At the TASK level, Ga₃Se₂S (P3m1) ((0001) in-plane biaxial strain of +1.5%) shows an electron band mass of 0.30 m0.

At the PBEsol level, InScK₂O₄ (P-6m2) shows an electron band mass of 0.49 m0.

At the r²SCAN+rVV10 level, Sc₂Se₂Te (R3m) shows an electron band mass of 0.51 m0.

According to rSCAN, AlNaSiSe₄ (I-4) (in the unit cell of NaAlSiS₄) (remark: doubtful) has an electron band mass of 0.45 m0.